1. Sr3Bi2Te2S4 (R-3m): HSE calculated band gap of the monolayer 2.11 eV
2. TlNbO3 (R-3): HSE calculated band gap of the monolayer 4.45 eV
3. ZrSnTe4 (Cmc2_1): HSE calculated band gap of the monolayer 1.21 eV
4. Sb (Cmce): HSE calculated band gap of the monolayer 0.65 eV
5. MnTeSe4 (C2/m): r²SCAN+rVV10 calculated band gap of the monolayer 0.00 eV
6. CrPuO6 (C2): r²SCAN+rVV10 calculated band gap of the monolayer 1.53 eV, calculated single-layer minimum direct Eg (same spin channel) 1.57 eV, calculated monolayer bandgap with SOC 1.47 eV
7. Cr3TeBr7 (P3m1): HSE calculated band gap of the monolayer 2.49 eV
8. AcMgGeBr (R-3m): r²SCAN+rVV10 calculated band gap of the monolayer 1.23 eV, calculated smallest direct gap of the isolated layer 1.38 eV, calculated monolayer bandgap with SOC 1.19 eV
9. Sc2SeSBr2 (Pmm2): HSE calculated band gap of the monolayer 2.71 eV
10. Mg2In2Se5 (P-3m1): r²SCAN+rVV10 calculated band gap of the monolayer 1.38 eV
11. Pb2SeI2 (R-3m): r²SCAN+rVV10 calculated band gap of the monolayer 1.89 eV, calculated monolayer bandgap with SOC 1.20 eV
12. Bi2O2IBr (P4mm): HSE calculated band gap of the monolayer 2.33 eV
13. GeTeSe (P1): HSE calculated band gap of the monolayer 0.98 eV
14. Sr2PdAl (R3m): r²SCAN+rVV10 calculated band gap of the monolayer 0.00 eV
15. VBrCl (P3m1): r²SCAN+U+rVV10 calculated band gap of the monolayer 3.23 eV, calculated smallest direct gap of the isolated layer 3.23 eV
16. Cu2TiF8 (C2/m): HSE calculated band gap of the monolayer 5.01 eV
17. C5H3ClCuN2O2 (Pc): HSE calculated band gap of the monolayer 3.40 eV
18. C4H5GdN2O7S (P2_1/c): HSE calculated band gap of the monolayer 4.78 eV
19. WO2F2 (Pmc21): HSE (remark: The exfoliation energy lies outside the usual range, so it may be wrong) calculated band gap of the monolayer 3.80 eV
20. ordered ZrSe1.5S1.5 (Pm): HSE calculated band gap of the monolayer 1.34 eV
21. Sc3SBr7 (P3m1): HSE calculated band gap of the monolayer 3.78 eV
22. Ca2PbBr6 (C2/m): HSE calculated band gap of the monolayer 4.56 eV
23. SnPO3F (P2_1/c): HSE calculated band gap of the monolayer 5.01 eV
24. Ti2IBrCl2 (Pmn21): HSE calculated band gap of the monolayer 2.64 eV
25. Mg2NiI6 (P-31m): r²SCAN+U+rVV10 calculated band gap of the monolayer 2.16 eV, calculated single-layer minimum direct Eg (same spin channel) 2.28 eV, calculated monolayer bandgap with SOC 1.86 eV
26. ScPSe3S (P-1): r²SCAN+rVV10 calculated band gap of the monolayer 1.71 eV, calculated smallest direct gap of the isolated layer 1.74 eV
27. Sm(NH2SO3)3·2H2O (P-1): HSE (remark: 4f levels left out) calculated band gap of the monolayer 7.02 eV
28. LiYBr4 (P2/m): r²SCAN+rVV10 calculated band gap of the monolayer 3.70 eV, calculated smallest direct gap of the isolated layer 3.72 eV
29. SrSbSe2F (P4/nmm): HSE calculated band gap of the monolayer 0.22 eV
30. C6H4CdN4S2 (P2_1/m): r²SCAN+rVV10 calculated band gap of the monolayer 2.62 eV
31. ordered GeSe0.5S0.5 (Pmc2_1): HSE calculated band gap of the monolayer 2.21 eV
32. Bi2AlSe2BrCl4 (P-1): HSE calculated band gap of the monolayer 1.88 eV